HfTiSi2O8 (space group I-4m2) by MACE-MPA-0 (machine-learned potential) => ΔEf -3.13 eV per atom
Bi1 Sb1 Se1 Te2, atomically thin sheet by PW91 => CBM depth below vacuum 4.56 eV
(11-20) rhombohedral Al3 Co3 Ti2 surface (space group R3m, #160), film thickness 5.5 Å by DFT-r2SCAN (remark: doubtful) => net magnetization 0.68 μB per atom
cubic Co1 Cu3 (space group Fm-3m, #225) by PET-OMat-S (machine-learned potential) => ΔEf 0.20 eV per atom
rhombohedral Al3 Ga1 In4 Se12 (space group R3, #146), neutral indium vacancy (site 1 of 4), 40-atom simulation cell by DFT-PBE => average nearest-neighbor outward relaxation at the defect site -0.124 angstrom, largest atomic shift in the host crystal 0.346 angstrom
hexagonal C2 Si1 Ta1 (space group P63mc, #186), neutral carbon self-interstitial, 32-atom simulation cell by DFT-PBEsol => density of electronic states g(E) within roughly 0.4 eV on either side of the Fermi level 0.330 states/eV per atom
(001) fcc technetium surface, film thickness 11.6 Å by MACE-MPA-0 (machine-learned potential) => surface energy γ 2.60 J m-2
rhombohedral Cl6 Pb1 Ti1 (space group R3, #146) by PBE+D3(BJ) => directional harmonic mean hole mass ⟨1/mh*⟩⁻¹ 1.845 m₀